Computed values

When nitrogen adatom on a free-standing WS₂ monolayer (surface coverage 0.72 /nm²) is calculated with HSE06-D3//r2SCAN+rVV10 (remark: not checked against measurements; at best metastable, as a reacted form is lower in r2SCAN+rVV10), the E_slab+ads − E_slab − E_ads,free is -0.91 eV and the energy of adsorption from half an isolated N₂ molecule is 4.00 eV.
We ran r2SCAN+rVV10 on Cr(CO)6 adsorbed on bare Ge(100), with buckled dimers (p(2×2)) (coverage 0.78 per nm², intact) (remark: this method missed its lab check) and found that its E_slab+ads − E_slab − E_ads,free is -0.48 eV.
We ran r2SCAN+rVV10 on hydrogen adatom on a clean rhenium (0001) surface (surface coverage 0.95 /nm²) (remark: this method missed its lab check) and found that its E_slab+ads − E_slab − E_ads,free is -3.24 eV and its energy of adsorption from half an isolated H₂ molecule is -0.91 eV.
When trisilylamine adsorbed on bare TiN(100) (coverage 0.86 × 10¹⁴ cm⁻², molecular state) is calculated with vdW-DF2 (remark: the same calculation in r2SCAN+rVV10 missed its lab check; at best metastable, as a reacted form is lower in r2SCAN+rVV10), the E_slab+ads − E_slab − E_ads,free is -0.71 eV.